First-principles data

formula; theory; shortest C-Si distance (adsorbate C, surface Si) [Å]; shortest C-Hf distance (adsorbate C, surface Hf) [Å]; shortest H-Hf distance (adsorbate H, surface Hf) [Å]; longest C–C bond in the adsorbed species [Å]
Si-terminated HfSi(210) (lattice constants b < c < a) with adsorbed CH3CH2CH2CH2; rev-vdW-DF2; 1.97; 2.81; 2.22; 1.54